First-principles data

- orthorhombic NbO₂ [Pbcn, orthorhombic], on the lattice of TiO2: PBEsol electronic DOS in a window of about ±0.4 eV centered on the Fermi energy 0.526 states/eV per atom
- trigonal Zn₄S₃Se [P3m1, trigonal]: GW (G0W0 from PBE) computed minimum direct energy gap 2.748 eV
- monoclinic Ti₃TaO₈ [P2/m, monoclinic]: LDA maximum local spin moment 0.145 μ_B
- tetragonal TaRu₂Al [P4/mmm, tetragonal], +0.75% uniaxial strain along [100]: PET-OMAD-S (machine-learned potential) V/N 14 Å3/atom